amorphous InGaZnO<sub>4</sub> quenched at 3 K/ps, Ga atom (bonded to 4 O; 3.87 Å from the defect) (the lower in shift of 2 such) at an O vacancy holding one H (charge +1; as H on metal; the missing O was bonded to 2 In and 1 Zn; nearest metals Zn at 1.8 Å, In at 2.1 Å, In at 2.1 Å, Ga at 3.3 Å and Zn at 3.5 Å); r²SCAN (remark: not checked against measurements; a learned potential made the glass; without the cell's charged background, about 0.2 eV higher per unit of positive charge; with the core hole its sign may differ); ΔE<sub>B</sub>(Ga 1s, initial state) with respect to the pristine-film Ga average -0.51 eV; Ga 1s binding energy shift in the initial-state approximation, relative to the same atom without the defect 0.05 eV
In-Ga-O in the amorphous phase (In:Ga at. ratio 1:1), Ga atom (bonded to 4 O; 3.78 Å from the defect) at interstitial H (charge +1; as a hydroxyl; nearest metals In at 2.7 Å, Ga at 2.7 Å, In at 2.7 Å, Ga at 2.8 Å and In at 2.9 Å); r²SCAN (remark: not checked against measurements; a learned potential made the glass; includes a lasting rearrangement of the glass; without the cell's charged background, about 0.2 eV higher per unit of positive charge; with the core hole its sign may differ); ΔE<sub>B</sub>(Ga 1s, initial state) with respect to the pristine-film Ga average 0.20 eV; Ga 1s binding energy shift in the initial-state approximation, relative to the same atom without the defect 0.00 eV
Ga-Zn-O in the amorphous phase (Ga:Zn at. ratio 1:5), Ga atom (bonded to 4 O; 3.37 Å from the defect) at interstitial H (charge -1; as H on metal; nearest metals Zn at 1.6 Å, Zn at 2.7 Å, Zn at 2.8 Å, Zn at 3.0 Å and Zn at 3.2 Å); r²SCAN (remark: not checked against measurements; a learned potential made the glass; usually not the lowest form at this charge; includes a lasting rearrangement of the glass; without the cell's charged background, about 0.2 eV higher per unit of positive charge; with the core hole its sign may differ); ΔE<sub>B</sub>(Ga 1s, initial state) with respect to the pristine-film Ga average 0.18 eV; Ga 1s binding energy shift in the initial-state approximation, relative to the same atom without the defect 0.07 eV
Ga-Zn-O in the amorphous phase (Ga:Zn at. ratio 2:1), Ga atom (with a share of the trapped electrons; neighbours O at 1.81, 1.93 and 1.99 Å; nearest metal Ga at 2.59 Å; 1.4 Å from the defect) at an O vacancy (charge 0; the missing O was bonded to 2 Ga and 2 Zn; nearest metals Ga at 1.4 Å, Ga at 1.6 Å, Zn at 2.1 Å, Zn at 2.6 Å and Ga at 3.4 Å); r²SCAN (remark: not checked against measurements; a learned potential made the glass; with the core hole its sign may differ); ΔE<sub>B</sub>(Ga 1s, initial state) with respect to the pristine-film Ga average 0.14 eV; Ga 1s binding energy shift in the initial-state approximation, relative to the same atom without the defect 0.32 eV
In-Ga-O in the amorphous phase (In:Ga at. ratio 1:5), Ga atom (bonded to 4 O and 1 H; to 5 O without the defect; 1.89 Å from the defect) at an O vacancy holding one H (charge -1; as H on metal; the missing O was bonded to 3 Ga; nearest metals Ga at 1.6 Å, In at 1.8 Å, Ga at 2.1 Å, Ga at 3.1 Å and Ga at 3.4 Å); r²SCAN (remark: not checked against measurements; a learned potential made the glass; metals trap two of the electrons, and in HSE06 such forms are almost never as stable as charge +1; without the cell's charged background, about 0.2 eV higher per unit of positive charge; with the core hole its sign may differ); ΔE<sub>B</sub>(Ga 1s, initial state) with respect to the pristine-film Ga average 0.47 eV; Ga 1s binding energy shift in the initial-state approximation, relative to the same atom without the defect 0.37 eV
amorphous Ga2O3, Ga atom (bonded to 4 O; 2.48 Å from the defect) at interstitial H (charge +1; as a hydroxyl; nearest metals Ga at 2.5 Å, Ga at 2.6 Å, Ga at 2.9 Å, Ga at 3.0 Å and Ga at 3.3 Å); r²SCAN (remark: not checked against measurements; a learned potential made the glass; without the cell's charged background, about 0.2 eV higher per unit of positive charge; with the core hole its sign may differ); ΔE<sub>B</sub>(Ga 1s, initial state) with respect to the pristine-film Ga average 0.10 eV; Ga 1s binding energy shift in the initial-state approximation, relative to the same atom without the defect 0.46 eV
amorphous InGaZnO_x (In/Ga/Zn molar ratio 2/1/1), Ga atom (bonded to 5 O; to 4 O without the defect; 3.49 Å from the defect) at interstitial H (charge -1; as H on metal; nearest metals Zn at 1.6 Å, In at 1.8 Å, In at 3.2 Å, In at 3.4 Å and Ga at 3.5 Å); r²SCAN (remark: not checked against measurements; a learned potential made the glass; usually not the lowest form at this charge; includes a lasting rearrangement of the glass; without the cell's charged background, about 0.2 eV higher per unit of positive charge; with the core hole its sign may differ); ΔE<sub>B</sub>(Ga 1s, initial state) with respect to the pristine-film Ga average -0.25 eV; Ga 1s binding energy shift in the initial-state approximation, relative to the same atom without the defect 0.10 eV
amorphous InGaZnO_x (In/Ga/Zn molar ratio 1/3/2), Ga atom (bonded to 4 O; 4.00 Å from the defect) at an O vacancy holding two H (charge 0; as two H on metals; the missing O was bonded to 2 Ga and 1 Zn; nearest metals Ga at 1.9 Å, Ga at 2.0 Å, Zn at 2.2 Å, Ga at 3.1 Å and Ga at 3.2 Å); r²SCAN (remark: not checked against measurements; a learned potential made the glass; with the core hole its sign may differ); ΔE<sub>B</sub>(Ga 1s, initial state) with respect to the pristine-film Ga average 0.08 eV; Ga 1s binding energy shift in the initial-state approximation, relative to the same atom without the defect -0.06 eV
amorphous InGaZnO_x (In/Ga/Zn molar ratio 3/1/2), Ga atom (neighbours O at 1.83, 1.83, 1.88 and 1.90 Å; nearest metal In at 3.01 Å), undefected host, quenched structure no. 7; r²SCAN (remark: not checked against measurements; a learned potential made the glass); ΔE<sub>B</sub>(Ga 1s, initial state) with respect to the pristine-film Ga average 0.01 eV
amorphous InGaZnO_x (In/Ga/Zn molar ratio 1/3/6), Ga atom (bonded to 4 O; 3.33 Å from the defect) at interstitial H (charge -1; as H on metal; nearest metals Zn at 1.6 Å, Zn at 1.6 Å, In at 2.7 Å, Zn at 3.1 Å and Zn at 3.2 Å); r²SCAN (remark: not checked against measurements; a learned potential made the glass; usually not the lowest form at this charge; includes a lasting rearrangement of the glass; without the cell's charged background, about 0.2 eV higher per unit of positive charge; with the core hole its sign may differ); ΔE<sub>B</sub>(Ga 1s, initial state) with respect to the pristine-film Ga average -0.54 eV; Ga 1s binding energy shift in the initial-state approximation, relative to the same atom without the defect -0.28 eV
Ga-Zn-O in the amorphous phase (Ga:Zn at. ratio 1:2), Ga atom (neighbours O at 1.89, 1.90, 1.91, 1.96 and 2.12 Å; nearest metal Zn at 2.83 Å), undefected host, quenched structure no. 1; r²SCAN (remark: not checked against measurements; a learned potential made the glass); ΔE<sub>B</sub>(Ga 1s, initial state) with respect to the pristine-film Ga average 0.15 eV
amorphous InGaZnO_x (In/Ga/Zn molar ratio 2/1/2), Ga atom (bonded to 5 O; 3.26 Å from the defect) at interstitial H (charge -1; as H on metal; nearest metals Ga at 1.7 Å, Ga at 1.8 Å, In at 2.7 Å, Zn at 3.0 Å and Ga at 3.3 Å); r²SCAN (remark: not checked against measurements; a learned potential made the glass; usually not the lowest form at this charge; without the cell's charged background, about 0.2 eV higher per unit of positive charge; with the core hole its sign may differ); ΔE<sub>B</sub>(Ga 1s, initial state) with respect to the pristine-film Ga average -0.29 eV; Ga 1s binding energy shift in the initial-state approximation, relative to the same atom without the defect 0.05 eV
amorphous InGaZnO_x (In/Ga/Zn molar ratio 2/2/1), Ga atom (bonded to 5 O; 2.84 Å from the defect) at interstitial H (charge +1; as a hydroxyl; nearest metals Ga at 2.4 Å, In at 2.5 Å, Ga at 2.7 Å, Ga at 2.8 Å and In at 3.2 Å); r²SCAN (remark: not checked against measurements; a learned potential made the glass; without the cell's charged background, about 0.2 eV higher per unit of positive charge; with the core hole its sign may differ); ΔE<sub>B</sub>(Ga 1s, initial state) with respect to the pristine-film Ga average -0.07 eV; Ga 1s binding energy shift in the initial-state approximation, relative to the same atom without the defect -0.08 eV
Ga-Zn-O in the amorphous phase (Ga:Zn at. ratio 1:1), Ga atom (bonded to 4 O; 2.43 Å from the defect) at interstitial H (charge +1; as a hydroxyl; nearest metals Ga at 2.4 Å, Ga at 2.6 Å, Zn at 2.6 Å, Zn at 2.6 Å and Zn at 2.6 Å); r²SCAN (remark: not checked against measurements; a learned potential made the glass; includes a lasting rearrangement of the glass; without the cell's charged background, about 0.2 eV higher per unit of positive charge; with the core hole its sign may differ); ΔE<sub>B</sub>(Ga 1s, initial state) with respect to the pristine-film Ga average -0.31 eV; Ga 1s binding energy shift in the initial-state approximation, relative to the same atom without the defect 0.08 eV
amorphous InGaZnO_x (In/Ga/Zn molar ratio 1/1/2), Ga atom (bonded to 4 O; 3.59 Å from the defect) at an O vacancy (charge +2; the missing O was bonded to 2 Ga and 1 Zn; nearest metals Zn at 1.9 Å, Ga at 2.2 Å, Zn at 2.5 Å, Zn at 2.6 Å and Ga at 2.9 Å); r²SCAN (remark: not checked against measurements; a learned potential made the glass; includes a lasting rearrangement of the glass; without the cell's charged background, about 0.2 eV higher per unit of positive charge; with the core hole its sign may differ); ΔE<sub>B</sub>(Ga 1s, initial state) with respect to the pristine-film Ga average 0.08 eV; Ga 1s binding energy shift in the initial-state approximation, relative to the same atom without the defect 0.23 eV
Ga-Zn-O in the amorphous phase (Ga:Zn at. ratio 5:1), Ga atom (bonded to 5 O; to 4 O without the defect; 2.96 Å from the defect) at an O vacancy holding one H (charge -1; as H on metal; the missing O was bonded to 3 Ga; nearest metals Ga at 1.5 Å, Ga at 1.7 Å, Ga at 1.9 Å, Ga at 3.3 Å and Ga at 3.5 Å); r²SCAN (remark: not checked against measurements; a learned potential made the glass; metals trap two of the electrons, and in HSE06 such forms are almost never as stable as charge +1; without the cell's charged background, about 0.2 eV higher per unit of positive charge; with the core hole its sign may differ); ΔE<sub>B</sub>(Ga 1s, initial state) with respect to the pristine-film Ga average 0.11 eV; Ga 1s binding energy shift in the initial-state approximation, relative to the same atom without the defect -0.18 eV
amorphous InGaZnO_x (In/Ga/Zn molar ratio 4/1/1), Ga atom (bonded to 4 O; 3.08 Å from the defect) at interstitial H (charge -1; as a hydroxyl; nearest metals Zn at 2.5 Å, In at 2.8 Å, In at 2.8 Å, Ga at 3.0 Å and Ga at 3.1 Å); r²SCAN (remark: not checked against measurements; a learned potential made the glass; it may ionize in a larger cell; metals trap two of the electrons, and in HSE06 such forms are almost never as stable as charge +1; without the cell's charged background, about 0.2 eV higher per unit of positive charge; with the core hole its sign may differ); ΔE<sub>B</sub>(Ga 1s, initial state) with respect to the pristine-film Ga average -0.30 eV; Ga 1s binding energy shift in the initial-state approximation, relative to the same atom without the defect -0.14 eV